Computed values

1. WPt3 (space group P63/mmc), lattice parameters set to WRh3 values: r2SCAN reflectance at 589 nm 59.98 %, refractive index at 589 nm 4.010, extinction coefficient at 589 nm 3.870, refractive index at 193 nm 1.344, extinction coefficient at 193 nm 2.349
2. WMn2Ge (space group P4/mmm), ε_biax = +1.5% in the (001) plane: r²SCAN-L reflectance at 589 nm 63.19 %, refractive index at 589 nm 3.739, extinction coefficient at 589 nm 4.263, refractive index at 193 nm 1.501, extinction coefficient at 193 nm 2.765
3. Ti3RuRh2 (space group P4/mmm): PBEsol reflectance at 589 nm 50.18 %, refractive index at 193 nm 0.898, extinction coefficient at 193 nm 2.670
4. Ta3Fe5 (space group R32): PBEsol reflectance at 589 nm 62.98 %, refractive index at 589 nm 3.974, extinction coefficient at 589 nm 4.266, refractive index at 193 nm 1.228, extinction coefficient at 193 nm 2.740
5. AgCuCl6 (space group R-3), at p = 3 GPa: r2SCAN reflectance at 589 nm 53.81 %, refractive index at 589 nm 1.427, extinction coefficient at 589 nm 2.543, refractive index at 193 nm 1.817, extinction coefficient at 193 nm 0.119
6. B11 TiAu (space group P4/nmm): WC reflectance at 589 nm 58.02 %, refractive index at 589 nm 3.324, extinction coefficient at 589 nm 3.603, refractive index at 193 nm 1.357, extinction coefficient at 193 nm 2.233
7. Ni2SnSb (space group P-6m2): r2SCAN reflectance at 589 nm 52.92 %, refractive index at 589 nm 2.624, extinction coefficient at 589 nm 3.026, refractive index at 193 nm 1.112, extinction coefficient at 193 nm 2.110
8. Hg2Sn2S3Te (space group Cm): OFR2 reflectance at 589 nm 43.27 %, refractive index at 589 nm 3.609, extinction coefficient at 589 nm 2.050, refractive index at 193 nm 1.181, extinction coefficient at 193 nm 1.737
9. post-perovskite MgSiO3, at p = 4.5 GPa: PBEsol reflectance at 589 nm 9.030 %, refractive index at 589 nm 1.859, extinction coefficient at 589 nm 0.000, refractive index at 193 nm 2.093, extinction coefficient at 193 nm 0.145; vs lab value: MgSiO3 (clinoenstatite) at ambient pressure: refractive index = 1.654 (at 589 nm, single listed index)
10. TiRu6Al (space group Pmm2): MGGAC reflectance at 589 nm 66.82 %, refractive index at 589 nm 4.233, extinction coefficient at 589 nm 4.863, refractive index at 193 nm 0.895, extinction coefficient at 193 nm 2.572
11. ordered Cu3Si0.5Ge0.5 (space group Pmm2), -2% axial strain in the [100] direction: PBEsol reflectance at 589 nm 52.40 %, refractive index at 589 nm 3.037, extinction coefficient at 589 nm 3.037, refractive index at 193 nm 1.399, extinction coefficient at 193 nm 2.081
12. CaZnCdSeO6 (space group R3), on the lattice of CaZnCdTeO6: B3PW91 reflectance at 589 nm 10.60 %, refractive index at 589 nm 1.965, extinction coefficient at 589 nm 0.000, refractive index at 193 nm 2.049, extinction coefficient at 193 nm 0.205
13. MoAsF6 (space group R-3): PBEsol reflectance at 589 nm 12.82 %, refractive index at 589 nm 2.031, extinction coefficient at 589 nm 0.363, refractive index at 193 nm 1.662, extinction coefficient at 193 nm 0.438
14. 1T-PtSe2 (space group P-3m1): TM (remark: doubtful: it relaxed to a cell whose proportions differ from the given one's by over 8%) reflectance at 589 nm 48.52 %, refractive index at 589 nm 3.802, extinction coefficient at 589 nm 2.546, refractive index at 193 nm 1.969, extinction coefficient at 193 nm 1.750
15. V3B2 (space group P4/mbm), ε_biax = +0.8% in the (001) plane: PBEsol (remark: doubtful: two programs disagree under PBEsol) reflectance at 589 nm 48.86 %, extinction coefficient at 589 nm 2.658, extinction coefficient at 193 nm 2.312
16. SrO (space group P63/mmc), ε_biax = +2% in the (11-20) plane: HSE06+BSE reflectance at 589 nm 12.63 %, refractive index at 589 nm 2.103; vs lab value: unstrained SrO (Fm-3m): refractive index = 1.87 (at 589.3 nm, 293 K)